Within r2SCAN+U, AgCo(SO4)2 (P-1) is found to have an average volume of silver atoms by Bader partitioning of 19.5 Å³, an average volume of cobalt atoms by Bader partitioning of 7.5 Å³, an average volume of sulfur atoms by Bader partitioning of 3.4 Å³ and an average volume of oxygen atoms by Bader partitioning of 13.2 Å³.